| compound | space group | functional | volume [Å³ per atom] |
|---|---|---|---|
| tetragonal Mg₂NiPt | I4/mmm, no. 139 | r2SCAN | 14.6 |
| Ba2MgBiSb | Cmc21 | HSE06 | 39.4 |
| trigonal LiBiTe₂ | P3̄m1, no. 164 | rev-vdW-DF2 | 29.3 |
| Cs3AgS2 | R-3c | r2SCAN+rVV10 | 39.6 |